Computed values

Q: What does HSE06 with spin-orbit coupling give for Ca₃AlSb₃ [Pnma]?
A: The HSE06+SOC band gap is 0.55 eV and the signed inversion gap at the HSE06 level (positive if normal, negative if inverted) is 1.02 eV.

Task: estimate the HSE06 with spin-orbit coupling result for HgCdTeSe [R3m].
Answer: HSE06+SOC band gap 0.10 eV and signed inversion gap at the HSE06 level (positive if normal, negative if inverted) 0.10 eV

Task: estimate the HSE06 with spin-orbit coupling result for Ga2SnTe [I-42d].
Answer: HSE06+SOC band gap 0.51 eV and signed inversion gap at the HSE06 level (positive if normal, negative if inverted) 0.51 eV

Q: What does HSE06 with spin-orbit coupling give for ordered In₀.₈₇₅Ga₀.₁₂₅Sb [F4̄3m]?
A: The HSE06+SOC band gap is 0.19 eV and the signed inversion gap at the HSE06 level (positive if normal, negative if inverted) is 0.19 eV.

Task: estimate the HSE06 with spin-orbit coupling result for BiInTe₂ [R3̄m].
Answer: HSE06+SOC band gap 0.15 eV and signed inversion gap at the HSE06 level (positive if normal, negative if inverted) 0.63 eV

Q: What does HSE06 with spin-orbit coupling give for zinc-blende indium arsenide [F4̄3m]?
A: The HSE06+SOC band gap is 0.31 eV and the signed inversion gap at the HSE06 level (positive if normal, negative if inverted) is 0.31 eV.

Task: estimate the HSE06 with spin-orbit coupling result for BiCuSe [Pnma].
Answer: HSE06+SOC band gap 0.00 eV

Task: estimate the HSE06 with spin-orbit coupling result for Sr6Si2O [P21/c].
Answer: HSE06+SOC band gap 0.58 eV and signed inversion gap at the HSE06 level (positive if normal, negative if inverted) 0.66 eV